Simulation summary

| crystal | symmetry | system | theory | remark | result |
|---|---|---|---|---|---|
| single gas-phase pair of neutral Tc and Tl atoms | - | lowest electronic state found, head-on collision, vs. center-of-mass energy | scalar-relativistic MP2 | not checked against measurements | closest-approach distance at 300 eV 0.988 Å |
| surface reaction CH3CH(CH2)NC(CH2)NC(CH3)CH3_ads → CH3CH(CH2)NC(CH2)N_ads + CH3CCH3_ads at the Ni/Si-terminated (111) surface of NiSi | - | - | optB88-vdW//rev-vdW-DF2 | the same calculation in rev-vdW-DF2 missed its lab check; the surface itself rearranges | activation energy (E_a) relative to the adsorbed reactant state 0.77 eV |
| one absorbed water molecule (undissociated or split into a hydroxyl pair) in an amorphous oxide with cation ratio In:Ga:Zn = 1:3:6 | - | at a site beside a void where it rests at charge 0 as two hydroxyls, with O bonded to Ga at 1.93 Å, Zn at 2.18 Å, In at 2.28 Å, and O bonded to Zn at 2.00 Å, Zn at 2.08 Å, Ga at 2.12 Å, Fermi level at the conduction band minimum, against water vapour | HISS | a learned potential made the glass; not checked against measurements, and a related check on crystals missed; without dispersion; one site in one model | energy required to form the defect in charge state 0 -1.17 eV |
| orthorhombic NaPd3H2 | Cmmm, #65 | r2SCAN-relaxed structure, c < a < b | HSE06 | - | Fermi velocity averaged over the Fermi surface 7.92 ×10⁵ m/s |
| pristine molybdenum (110) substrate | - | surface Mo atom (bonded to H and 10 Mo, and to C of the adsorbate; 0.2 Å above the adsorbate-free surface's top heavy atom) beside intact adsorbed InMe3, surface coverage 0.89 nm⁻² | r2SCAN+rVV10 | partly dissociated, with a bond stretched by over 18%; at best metastable, as a reacted form is lower | length of the Mo–H bond 2.13 Å; minimum Mo–Mo bond length 2.75 Å; d_max(Mo–Mo) 3.23 Å; r(Mo_surf–C_ads) 2.21 Å |
| the reaction CH3CH* → CH3* + CH* on Si-terminated PtSi(011) (axes b < a < c) | - | - | rev-vdW-DF2 | not checked against measurements; the surface itself rearranges | reaction energy at infinite separation of the adsorbed species -0.01 eV |
| Si(100)-(2×1), with one F on each dimer atom | - | surface Si atom (bonded to H and 3 Si; 1.5 Å below the adsorbate-free surface's top heavy atom) beside reacted SiHMe3 (split into C3H9FSi (with F from the slab, with no bond to the surface) and H (on Si)), coverage 0.85 per nm² | HSE06 ΔSCF on r2SCAN+rVV10 geometries | its lab check passed, but had no case like this; other products may be lower | Si 2p3/2 binding energy (referenced to the vacuum level of the adsorbate-free surface, calibrated to one measured line) 105.87 eV; Si 2p3/2 binding energy shift relative to the substrate peak 0.15 eV |
| gas-phase ligand-exchange reaction MoOCl4 + AlH(CH3)2 → MoH(O)Cl3 + Al(CH3)2Cl | - | - | transition-state theory with Eckart tunneling on CCSD(T)//ωB97X-D3(BJ) | not checked against measurements; in ωB97M-V at 300 °C it's limited by collisions, so only an upper bound; a lower saddle may exist; overstated, as the saddle lies below the reactants; its basis overbinds saddles with such heavy atoms, so the barrier is probably too low | log10(k_∞/cm³ molecule⁻¹ s⁻¹) at 100 °C -9.5; log10(k_∞/cm³ molecule⁻¹ s⁻¹) at 200 °C -9.4; log10(k_∞/cm³ molecule⁻¹ s⁻¹) at 300 °C -9.4; log10(k_∞/cm³ molecule⁻¹ s⁻¹) at 400 °C -9.4 |